rhombohedral YOsH6 (R-3m)
functional: r²SCAN+SOC
DOS near EF (about ±0.2 eV): 0.071 states/eV per atom
largest single-site spin moment (m_max): 0.824 μB
maximum absolute local orbital moment: 0.004 μB

1T-TaS2, +3.6% [11-20] uniaxial strain, lateral dimensions fixed
functional: HSE06+D3(BJ)
DOS near EF (about ±0.2 eV): 0.449 states/eV per atom
average electron speed at the Fermi level: 6.010 10⁵ m/s
energy difference ΔE with respect to the unstrained lattice: 14.33 meV atom⁻¹
uniaxial stress (+ tensile, − compressive): 6.652 GPa

hexagonal Sr3PdAl3Ge2 (P-62m)
functional: WC
remark: doubtful
DOS near EF (about ±0.2 eV): 0.427 states/eV per atom

rhombohedral Y3N (R-3c)
functional: OFR2
DOS near EF (about ±0.2 eV): 1.173 states/eV per atom